First-principles data

Ta2VMn intermetallic in P4/mmm, no. 123 was studied in r2SCAN, where its states at Fermi level with spin-orbit coupling equals 0.94 per eV per atom and its cohesive energy with spin-orbit coupling equals 5.77 eV/atom.
V2Ru intermetallic in Cmcm, no. 63 was studied in r2SCAN, where its interband ε2 (0.5 eV) equals 74, its interband ε2 (0.75 eV) equals 55, its interband ε2 (1 eV) equals 42, its interband ε2 (1.25 eV) equals 39, its interband ε2 (1.5 eV) equals 36 and its interband ε2 (2 eV) equals 37.